Calculated properties

Task: estimate the ωB97X-D3(BJ) result for the gas-phase addition Mo((CH3)3CN)2Cl2 + SiH4 → Mo((CH3)3CNH)((CH3)3CN)(SiH3)Cl2.
Answer: distance in the product between the formerly bonded H and Si atoms 3.48 Å, Mayer's bond order for the ruptured hydrogen-silicon bond in the reaction product 0.00, newly formed Mo–Si bond distance in the product 2.52 Å, MBO of the newly formed Mo–Si bond in the product 0.90, newly formed H–N bond distance in the product 1.01 Å and MBO of the newly formed H–N bond in the product 0.95